{"compound": "Ir2Pb2O7", "space_group": "Fd-3m", "method": "r²SCAN", "first-neighbor distance r(Ir–O) [Å]": 1.99, "first-neighbor distance r(Pb–O) [Å]": 2.22}